crystal  symmetry  system  method  result  measured
tetragonal Hf4 In1 Ru5  #123  -  vdW-DF3-opt1  density of states within about 0.2 eV of the Fermi level 0.236 states/eV per atom  -
orthorhombic Co1 Cu1 Ru2 W4  #38  -  DFT (PBEsol)  density of states within about 0.2 eV of the Fermi level 0.699 states/eV per atom  -
tetragonal Al1 Nb2 W1  #123  -  optPBE-vdW  density of states within about 0.2 eV of the Fermi level 0.774 states/eV per atom; mean Fermi velocity 3.126 10⁵ m/s; shear modulus (Hill average) 70.33 GPa; Young's modulus (Hill average) 186.4 GPa; elastic constant C11 247.3 GPa; elastic constant C12 155.0 GPa  -
tetragonal As1 La1 Sb1 Zn2  #129  -  hybrid DFT (HSE06)  density of states within about 0.2 eV of the Fermi level 0.313 states/eV per atom  -
tetragonal C1 Si7  #115  uniaxial [110] strain of +3%  DFT (PBEsol)  density of states within about 0.2 eV of the Fermi level 0.058 states/eV per atom; energy relative to the unstrained cell 6.674 meV/atom; uniaxial stress, positive in tension 4.226 GPa  -
Co7Sn  Fm-3m  -  optB86b-vdW  density of states within about 0.2 eV of the Fermi level 1.403 states/eV per atom; spin polarisation near the Fermi level -69.95 %; largest spin moment on one atom 1.711 μB  -
orthorhombic Fe1 Pd1 Pt2  #44  -  HSEsol  density of states within about 0.2 eV of the Fermi level 0.405 states/eV per atom; spin polarisation near the Fermi level -36.37 %; largest spin moment on one atom 3.687 μB  -
cubic Au1 Dy1 Pd4  #216  -  PBEsol+U  density of states within about 0.2 eV of the Fermi level 1.727 states/eV per atom; spin polarisation near the Fermi level -57.31 %; largest spin moment on one atom 4.597 μB  -
A15 V3Pt  Pm-3n  -  DFT (LDA)  density of states within about 0.2 eV of the Fermi level 1.488 states/eV per atom  -
tetragonal Li  #139  -  rev-vdW-DF2  density of states within about 0.2 eV of the Fermi level 0.498 states/eV per atom; mean Fermi velocity 7.947 10⁵ m/s; shear modulus (Hill average) 5.85 GPa; Young's modulus (Hill average) 15.38 GPa; elastic constant C11 26.38 GPa; elastic constant C12 2.69 GPa  Li (Im-3m): Young's modulus = 11.47 GPa; Li (bcc, Im-3m): shear modulus = 4.24 GPa (298 K)
rhombohedral N2 Si1 Zn1  #166  -  hybrid DFT (HSE06)  density of states within about 0.2 eV of the Fermi level 0.106 states/eV per atom  -
monoclinic Fe2 Os1 P4 Ru1  #6  -  HSEsol  density of states within about 0.2 eV of the Fermi level 0.133 states/eV per atom; spin polarisation near the Fermi level -28.40 %; largest spin moment on one atom 1.061 μB  -
monoclinic Mo6 Nb2 Ta1  #12  uniaxial [100] strain of -1.5%  MS2  density of states within about 0.2 eV of the Fermi level 0.497 states/eV per atom  -
orthorhombic Ni1 Rh1 Ta5 V1  #25  -  hybrid DFT (HSE06)  density of states within about 0.2 eV of the Fermi level 0.517 states/eV per atom  -
cubic Mo1 Os1 Ta2  #225  -  DFT (LDA)  density of states within about 0.2 eV of the Fermi level 0.287 states/eV per atom; mean Fermi velocity 4.946 10⁵ m/s  -
Fe3CoSi4  R3  +3.6% biaxial strain in the (0001) plane  OFR2  density of states within about 0.2 eV of the Fermi level 0.551 states/eV per atom; spin polarisation near the Fermi level -60.11 %; largest spin moment on one atom 1.028 μB  -